Calculated properties

Q: What does DD-PBE0 on HSE06 geometries give for a manganese atom occupying a titanium lattice site in anatase TiO2 (charge -1, spin 2, about D2d symmetry, nucleus: Ti with 6 O at 1.92 to 2.02 Å, 3.02 Å from the atom with the most spin, mean of 4 alike) (remark: not checked against measurements)?
A: The ⁴⁷Ti quadrupolar coupling constant is -3.29 MHz.